DFT-r2SCAN run on RhCoCuNi (space group Pmm2) (remark: doubtful: it includes the strain energy of another functional's geometry) finished: ΔH_mix relative to RhCo2Ni (Pmm2) and RhCu2Ni (Pmm2) = 50.08 meV/atom